First-principles data

Crystal	Symmetry	Case	Method	Remark	Result
zinc-blende GaAs	F-43m	N on As's site next to a vacancy of As, in its lowest form at each charge	hybrid DFT (HSE06)	-	relaxation volume in charge state +1 with the Fermi level at the valence band maximum -36.2 Å^3; relaxation volume in charge state +1 with the Fermi level at the conduction band minimum -17.3 Å^3; lower bound over defect orientations of the formation energy change per unit tensile biaxial strain in the (001) plane, charge +1, Fermi level at VBM 113 meV/%; maximum dE_f/dε over defect orientations for biaxial tensile strain in the (001) plane, q = +1, E_F at the VBM 262 meV/%; dE_f/dε for uniaxial stress ∥ [110] (ε > 0 in tension, q = +1, E_F = E_VBM, min. over orientations) 27 meV/%; strain coefficient of the formation energy (tension positive) for uniaxial loading along [110] with free lateral relaxation, most positive over orientations, charge +1, Fermi level at E_V 188 meV/%
monoclinic hafnium oxide	-	Si–F complex (Si_{Hf}–F_{O}), lowest-energy configuration for each charge state	hybrid DFT (HSE06)	not checked against measurements	relaxation volume in charge state 0 1.6 Å^3
Ni2Si	Pnma	interstitial Si	DFT (r2SCAN)	a host atom left its site as it relaxed; may depend on the cell's size	ΔV_rel, 192-site supercell 18.3 Å^3; shortest defect–Ni distance 2.04 Å; Q_Bader(Si), defect atom 0.91 e
cubic Au (gold)	Fm-3m, cubic	Pd–vacancy pair (V_{Au}–Pd_{Au}), at the global minimum of its migration energy profile	RPBE	a rival form or path lies close; the same calculation in PBEsol missed its lab check	defect relaxation volume -11.1 Å^3
sinoite (disilicon dinitride oxide)	-	Al interstitial (Al_{i}), at the global minimum of its migration energy profile	hybrid DFT (HSE06)	not checked against measurements	relaxation volume in charge state +1 with the Fermi level at the valence band maximum 10.1 Å^3; relaxation volume in charge state +1 with the Fermi level at the conduction band minimum 19.4 Å^3
4H-silicon carbide	P63mc, hexagonal	O–C complex (O_{i}–C_{Si}), lowest-energy configuration for each charge state	hybrid DFT (HSE06)	not checked against measurements	relaxation volume in charge state 0 -1.0 Å^3; slope of the defect formation energy versus biaxial strain in the (001) plane (tensile positive) for charge state 0 223 meV/%; dE_f/dε for uniaxial stress ∥ [100] (ε > 0 in tension, q = 0, min. over orientations) 63 meV/%; strain derivative of the defect formation energy for uniaxial stress along [100] (tensile strain positive), charge state 0, maximum over defect orientations 122 meV/%
α-alumina	R-3c, rhombohedral	H–H complex (H_{i}–H_{i}), lowest-energy configuration for each charge state	DD-r2SCAN	not checked against measurements	relaxation volume in charge state 0 4.6 Å^3; slope of the defect formation energy versus biaxial strain in the (001) plane (tensile positive) for charge state 0 -155 meV/%; dE_f/dε for uniaxial stress ∥ [100] (ε > 0 in tension, q = 0, min. over orientations) -59 meV/%; strain derivative of the defect formation energy for uniaxial stress along [100] (tensile strain positive), charge state 0, maximum over defect orientations -49 meV/%
Al	Fm-3m	vacancy of Al, in the lowest form on its migration path	RPBE	the same calculation in PBEsol missed its lab check	defect relaxation volume -4.8 Å^3
α-quartz silica	P3221, trigonal	H–F complex (H_{i}–F_{i}), lowest-energy configuration for each charge state	hybrid DFT (HSE06)	not checked against measurements	relaxation volume in charge state +1 with the Fermi level at the valence band maximum 8.8 Å^3; relaxation volume in charge state +1 with the Fermi level at the conduction band minimum 25.6 Å^3
periclase (magnesium oxide)	-	Na atom occupying a Mg lattice site (Na_{Mg}), lowest-energy configuration for each charge state	DFT (r2SCAN)	not checked against measurements	relaxation volume in charge state -1 with the Fermi level at the valence band maximum 5.3 Å^3; relaxation volume in charge state -1 with the Fermi level at the conduction band minimum -4.5 Å^3; gradient of formation energy against tensile biaxial strain, (001) plane, charge -1, p-type limit (E_F at VBM) -77 meV/%; strain derivative of the defect formation energy under uniaxial tension along [110], charge state -1, Fermi level at the VBM -36 meV/%
zinc blende gallium phosphide	F-43m, cubic	Co atom occupying a Ga lattice site (Co_{Ga}), lowest-energy configuration for each charge state	hybrid DFT (HSE06)	not checked against measurements	relaxation volume in charge state -1 with the Fermi level at the valence band maximum -2.5 Å^3; relaxation volume in charge state -1 with the Fermi level at the conduction band minimum 0.8 Å^3; gradient of formation energy against tensile biaxial strain, (001) plane, charge -1, p-type limit (E_F at VBM) 15 meV/%; strain derivative of the defect formation energy under uniaxial tension along [110], charge state -1, Fermi level at the VBM 8 meV/%
wurtzite aluminum nitride	-	O–C complex (O_{N}–C_{N}), lowest-energy configuration for each charge state	DFT (r2SCAN)	not checked against measurements	relaxation volume in charge state +1 with the Fermi level at the valence band maximum 3.1 Å^3; relaxation volume in charge state +1 with the Fermi level at the conduction band minimum 9.8 Å^3; gradient of formation energy against tensile biaxial strain, (001) plane, charge +1, p-type limit (E_F at VBM) -23 meV/%; dE_f/dε for uniaxial stress ∥ [100] (ε > 0 in tension, q = +1, E_F = E_VBM, min. over orientations) -14 meV/%; strain coefficient of the formation energy (tension positive) for uniaxial loading along [100] with free lateral relaxation, most positive over orientations, charge +1, Fermi level at E_V -1 meV/%